Crystal; Space group; Case; Theory; Remark; Result
ordered Mg0.5Zn0.5O; Pmc21, No. 26; germanium-on-magnesium substitution (GeMg), an ordered alloy, with the pure elements as reservoirs; r2SCAN with HSE06 band edges; not checked against measurements; "energy of defect formation with the Fermi level at the gap centre 1.69 eV; stable charge state q at midgap E_F 2 e"
α-Bi2Se3; -; iron-on-bismuth substitution (FeBi), with the pure elements as reservoirs; HSE06; "a hybrid suits this metal reservoir poorly; not checked against measurements"; "energy of defect formation with the Fermi level at the gap centre -0.12 eV; stable charge state q at midgap E_F -1 e; charge-state 0 formation energy (E_F at the VB maximum) 0.06 eV; charge-state -1 formation energy (E_F at the VB maximum) 0.30 eV"
zinc-blende CdTe; -; antimony-on-tellurium substitution (SbTe), with the pure elements as reservoirs; r2SCAN+rVV10 with HSE06 band edges; not checked against measurements; "energy of defect formation with the Fermi level at the gap centre 1.56 eV; stable charge state q at midgap E_F -1 e"
ordered Hf0.5Zr0.5O2; Cmmm, No. 65; phosphorus-on-oxygen substitution (PO), on the 4g site with 1 Hf + 2 Zr neighbours at a mean 2.10 Å, with the pure elements as reservoirs; HSE06; not checked against measurements; "energy of defect formation with the Fermi level at the gap centre 5.34 eV; stable charge state q at midgap E_F 5 e; charge-state +5 formation energy (E_F at the VB maximum) -8.06 eV; charge-state +3 formation energy (E_F at the VB maximum) -1.84 eV; charge-state -1 formation energy (E_F at the VB maximum) 11.15 eV"